First-principles data

BaAg2SiS3Se (P21, No. 4)
functional: vdW-DF-C09
conduction-band effective mass: 0.20 mₑ

LuCu2O4 (I41/a, No. 88), -1% uniaxial deformation along [001]
functional: DFT-r2SCAN
lattice constant a: 5.595 angstrom
c-axis length: 9.414 angstrom
density: 8.251 g/cc
⟨dNN⟩: 1.940 angstrom
shortest O–neighbor distance in the first coordination shell: 1.875 angstrom
longest O bond length in the first coordination shell: 1.888 angstrom

HfZr2Cu (P4/mmm, No. 123)
functional: DFT-HSE06
remark: doubtful: it includes the strain energy of another functional's geometry
heat of formation: -0.1 eV/atom

Y4CoCuS2 (Amm2, No. 38)
functional: SevenNet-0 (machine-learned potential)
remark: without LO-TO splitting
top zone-centre optical mode: 249 cm^-1

La2Te2HF (P-6m2)
functional: DFT (LDA)
heat of formation: -2.1 eV/atom

Pd8Ni3Pt (P1, No. 1), -0.8% uniaxial deformation along [100]
functional: DFT-PBEsol
average volume per atom: 14 Å³/atom

C14H8Se2 (P21/c), at 3 GPa
functional: DD-r2SCANH
calculated smallest direct gap: 3.850 eV

HfW2O8 (P-3m1), -1% biaxial strain in the (0001) plane
functional: rev-vdW-DF2
average volume per atom: 16 Å³/atom

Nb2Re2S7Te (Pm, No. 6), +0.5% uniaxial deformation along [010]
functional: HSE06+D3
calculated smallest direct gap: 1.615 eV
ΔE vs. the undeformed cell: 0.262 meV per atom
σ_uniaxial (tensile > 0): 1.027 GPa

RuP4 (C2221, No. 20)
functional: DFT-PBEsol
isotropic aggregate VS: 4.761 km/s
Debye temperature from elastic constants: 632.8 K

Co4Hf2Si3Ge (Amm2)
functional: DFT-r2SCAN
density: 9.335 g/cc
⟨dNN⟩: 2.345 angstrom
lattice constant a: 5.260 angstrom
b lattice parameter: 5.258 angstrom
c-axis length: 9.643 angstrom
average Hf-site bond length (16 nearest neighbors): 2.962 angstrom

Mn3Se4 (Fd-3m, No. 227), cell parameters taken from Ni3Se4
functional: DFT (LDA)
net magnetic moment μ: 1.2 Bohr magnetons per atom

TeSe (P1, No. 1), -0.5% uniaxial deformation along [100]
functional: revPBE0
remark: doubtful: the step to a band edge, which was taken from another method's bands, may not hold here
calculated band-gap energy: 1.8 eV
measured: unstrained Se0.5Te0.5 (alloy, P3121): optical gap = 0.75 eV (approximate, nominal composition, optical absorption)

Cd5S2SeTe2 (Cm, No. 8)
functional: DFT-PBEsol
remark: doubtful
directionally averaged hole effective mass (harmonic mean): 0.147 mₑ

Pb2Sn2MgTe5 (R3m, No. 160)
functional: r2SCAN-L
conduction-band effective mass: 0.16 mₑ

Ti3GeO (Pm-3m, No. 221), cell parameters taken from Ti3PbO
functional: DFT-r2SCAN
net magnetic moment μ: 0.8 Bohr magnetons per atom

MnPd7 (Cmmm, No. 65)
functional: optPBE-vdW
net magnetic moment μ: 0.6 Bohr magnetons per atom

PdNiCuSn (Pmmm, No. 47), sheared by +1.2% between the [001] and [010] axes
functional: DFT-PBEsol
calculated band-gap energy: 0.0 eV

chalcopyrite CdGeP2
functional: DFT-HSE06
calculated band-gap energy: 1.7 eV
measured: band gap = 1.8 eV

KAgGaBO4 (I-4, No. 82)
functional: SevenNet-l3i5 (machine-learned potential)
average volume per atom: 12 Å³/atom

LiTiCoSn (F-43m, No. 216)
functional: DFT-PBEsol
calculated smallest direct gap: 1.501 eV

Bi3SbS2Te4 (R3m, No. 160)
functional: HSE06+D3(BJ)
calculated smallest direct gap: 0.982 eV

SrHg2Sn2 (P21/m, No. 11)
functional: r2SCAN+SOC
mean density of states in a window of roughly ±0.2 eV centred on EF: 0.189 states/eV per atom

Al4NP2As (Pmm2)
functional: DFT-PBEsol
heat of formation: -0.6 eV/atom